Task: estimate the AM05 result for the neutral copper interstitial in cadmium mercury zinc telluride (CdHgZn2Te4) (Amm2) (32-atom host supercell, chemical potentials taken from the elemental phases) (remark: doubtful: it includes the strain energy of another functional's geometry).
Answer: ΔEf 2.11 eV

Task: estimate the MACE-MPA-0 (machine-learned potential) result for the neutral oxygen interstitial in cadmium zinc sulfide (Cd3ZnS4) (Amm2) (32-atom host supercell, chemical potentials taken from the elemental phases).
Answer: ΔEf -0.46 eV

Task: estimate the AM05 result for nickel incorporated on the rhodium sublattice in scandium rhodium silicide (ScRh2Si2) (I4/mmm) (sublattice concentration 1/10).
Answer: electronic density of states near the Fermi level (within about 0.4 eV) 0.477 states/eV per atom

Task: estimate the r2SCAN result for the (010) face of yttrium zirconium nitride (YZr5N6) (C2/m) (film thickness 4.9 Å).
Answer: electronic density of states near the Fermi level (within about 0.2 eV) 0.584 states/eV per atom

Q: What does PBEsol give for the (110) surface of CaMgYZn (F-43m) (7.8 Å film)?
A: The surface energy is 0.88 J/m2.

Q: What does PBEsol give for indium tin telluride (InSn3Te4) (P4/mmm)?
A: The a-axis length is 4.413 Å and the unit cell dimension c is 12.59 Å.

Task: estimate the rev-vdW-DF2 result for a nanosheet of thallium copper selenide (TlCuSe) (P4/nmm) (number of layers: 2).
Answer: calculated Eg^dir 0.707 eV

Task: estimate the PBEsol result for the (110) surface of BeO (F-43m) (8.1 Å film).
Answer: electron affinity 1.48 eV
In the lab, BeO (P63mc) shows an electron affinity of 1.5 eV.

Q: What does r2SCAN give for a neutral magnesium vacancy in MgZr2Mo intermetallic (P4/mmm) (periodic cell with 32 atoms)?
A: The electronic density of states near the Fermi level (within about 0.4 eV) is 0.887 states/eV per atom.

Q: What does MACE-MPA-0 (machine-learned potential) give for the (110) face of RuRh2Co intermetallic (P4/mmm) (film thickness 5.6 Å)?
A: The surface energy is 2.42 J/m2.

Q: What does r2SCAN give for In substituting for Al (5-fold site) in Ti2CoCu3Al2 (Pm) (25% In)?
A: The a-axis length is 5.726 Å, the b is 3.283 Å, the unit cell dimension c is 5.882 Å, the mean dopant-site bond length (CN = 5) is 2.657 Å and the change in cell volume per atom is 3.319 %.

Q: What does GFN1-xTB (tight binding) give for a neutral Ge vacancy (site 4 of 6) in Ge11Si (C2) (48-atom cell)?
A: The calculated energy gap between occupied and unoccupied states is 0.000 eV.

Task: estimate the HSE06 result for a neutral gallium-on-antimony antisite (site 1 of 4) in gallium aluminum antimonide (GaAl5Sb6) (Pmm2) (periodic cell with 48 atoms).
Answer: calculated largest energy gap near the Fermi level 1.169 eV and calculated energy gap between occupied and unoccupied states 0.000 eV

Task: estimate the HSE06 result for HfTiV3Mo2 intermetallic (C2/m).
Answer: formation energy from the elements 0.08 eV/atom

Task: estimate the LDA result for Ga substituting for Al (site 1 of 2) in Cu3Al (P3m1) (12.5% Ga) (remark: doubtful: the k-mesh, or the interpolation on it, may be too coarse).
Answer: electronic density of states near the Fermi level (within about 0.4 eV) 0.290 states/eV per atom

Task: estimate the PBEsol result for carbon incorporated on the nitrogen sublattice in marcasite-type ruthenium dinitride (x_C = 6.25%).
Answer: electronic density of states near the Fermi level (within about 0.4 eV) 0.477 states/eV per atom

Task: estimate the r2SCAN+rVV10 result for a nanosheet of zirconium rhenium sulfide (ZrReS4) (C2/m) (number of layers: 2).
Answer: avg. NN distance rNN 2.414 Å, vertical distance between the top and bottom atoms 9.384 Å and average interlayer spacing 6.026 Å

Q: What does r2SCAN+rVV10 give for MnS4Se2Ta2 (P3m1) (remark: not the ground state)?
A: The electronic density of states near the Fermi level (within about 0.4 eV) is 0.416 states/eV per atom, the spin polarisation near the Fermi level is -0.58 % and the maximum spin magnetic moment on a single atom is 3.357 μ_B.

Q: What does r2SCAN give for a neutral Cu vacancy in Sc2CuGa2 (P4/mbm) (30-atom cell)?
A: The average outward displacement of the defect's nearest neighbors is -0.032 Å and the maximum change in position of a host atom is 0.145 Å.

Q: What does SCAN0 give for ClCsK2O (P4/mbm)?
A: The V/N is 29.3 Å³/atom.

Task: estimate the PBEsol result for germanium incorporated on the molybdenum sublattice in barium molybdate (C2/c) (sublattice concentration 1/4).
Answer: total spin magnetic moment of the cell 2 μ_B and maximum spin magnetic moment on a single atom 0.395 μ_B

Q: What does HSE06 give for the (100) surface of CdZn2Te3 (Cmc21) (19.7 Å film)?
A: The calculated Eg^dir is 2.282 eV.

Task: estimate the r2SCAN result for a neutral molybdenum vacancy in MoNiAu2 intermetallic (P4mm) (32-atom host supercell, chemical potentials taken from the elemental phases).
Answer: ΔEf 1.52 eV

Task: estimate the HSE06 result for the (100) face of manganese phosphide (Mn3P) (I-4) (film thickness 8.8 Å) (remark: doubtful).
Answer: workfunction 3.99 eV

Task: estimate the HSE06 result for Fe3Al2 (Fdd2).
Answer: electronic density of states near the Fermi level (within about 0.2 eV) 0.264 states/eV per atom, spin polarisation near the Fermi level -61.47 % and maximum spin magnetic moment on a single atom 2.809 μ_B

Q: What does r2SCAN give for AgCaGaMgSe4 (I-4)?
A: The V/N is 27.6 Å³/atom.

Task: estimate the PBEsol result for In2Al2PSb3 (Cm).
Answer: V/N 29.3 Å³/atom

Task: estimate the r2SCAN+rVV10 result for TaVPd6 intermetallic (P4/mmm) (remark: doubtful: the average over energy may be far from the value at the Fermi level itself, and can even change the other way).
Answer: spin polarisation near the Fermi level 68.64 %

Task: estimate the PBEsol result for Mo2As3 (P21/m).
Answer: formation energy from the elements -0.25 eV/atom

Task: estimate the mTASK result for the (110) face of magnesium zirconium nitride (MgZrN2) (I41/amd) (film thickness 7.9 Å).
Answer: ionization potential (IP) 2.95 eV

Task: estimate the r2SCAN result for L12 CrCo3 (Pm-3m) (remark: doubtful).
Answer: Poisson's ratio (Voigt–Reuss–Hill average) 0.155

Task: estimate the r2SCAN result for the (11-20) face of SrMg2Rh intermetallic (R3m) (film thickness 6.9 Å).
Answer: electronic density of states near the Fermi level (within about 0.2 eV) 0.577 states/eV per atom